Calculated properties

dangling Ge orbital (three Ge back-bond partners) close to the boundary between a nitrided GeO2 dielectric and (001)-oriented Ge, 0.9 Å on the germanium side of interface no. 2 / HSE06 (remark: one site in one model; this method failed its lab check on Si and SiC) / transition level above valence band of Ge (0/-1) 0.06 eV / transition level below conduction band of Ge (0/-1) 0.60 eV / transition level above valence band of amorphous GeO2 (0/-1) 3.41 eV / transition level below conduction band of amorphous GeO2 (0/-1) 1.78 eV